Simulation summary

compound; space group; theory; result
YAu2Cu3O6; C2/m; MACE-MPA-0 (machine-learned potential); bulk modulus B0 79 GPa
Zn2Cd3Se3Te2; R3m; HSE06; calculated smallest direct gap 0.988 eV